LDA run on Fe2SbTe (space group P-6m2) finished: net magnetic moment μ = 0.58 μB/atom
rSCAN run on YBi2FeO6 (space group R3), on the lattice of LaBi2FeO6 finished: net magnetic moment μ = 0.50 μB/atom
r²SCAN run on HfMoNbO8Zr (space group P2) finished: net magnetic moment μ = 0.25 μB/atom
rev-vdW-DF2 run on CoO6RuSb2 (space group P4mm), under 1 GPa finished: net magnetic moment μ = 0.24 μB/atom
WC run on AsBiMnV (space group P3m1), with the lattice vectors of MnVAsSb finished: net magnetic moment μ = 0.87 μB/atom
GGA-PBEsol run on CrN3Ti2 (space group C2/m), [010]–[001] shear strain: +4.5% finished: net magnetic moment μ = 0.21 μB/atom
mBJ run on rutile-type F2V, under biaxial strain of +1% in the (001) plane, other dimensions fixed finished: net magnetic moment μ = 1.00 μB/atom
r²SCAN run on Cu6FeGeS8 (space group F-43m), -2.4% biaxial strain in the (001) plane finished: net magnetic moment μ = 0.16 μB/atom
BLYP run on FePd2Pt (space group Fmmm), ferromagnetic (010) sheets with alternating magnetization finished: net magnetic moment μ = 0.00 μB/atom
PBE+U run on La2MnO7Ti (space group Cmc2_1) finished: net magnetic moment μ = 0.27 μB/atom
GGA-PBE run on FeNi6Pt (space group Pmm2) finished: net magnetic moment μ = 0.88 μB/atom
GGA-PBE run on MnFePd3Ni3 (space group Amm2) finished: net magnetic moment μ = 1.20 μB/atom
GGA-PBE run on FeB-type MnB (space group Pnma) finished: net magnetic moment μ = 0.91 μB/atom [experiment: saturation moment per atom = 0.96 μB (0 K)]
LDA run on CoPd (space group Pm-3m) finished: net magnetic moment μ = 1.09 μB/atom [experiment: CoPd (phase not stated): saturation moment per atom = 1.16 μB]
LDA run on Cr2CN (space group P4/mmm) finished: net magnetic moment μ = 0.00 μB/atom
RPBE run on Ba2Fe2OS2F2 (space group I4/mmm) finished: net magnetic moment μ = 0.88 μB/atom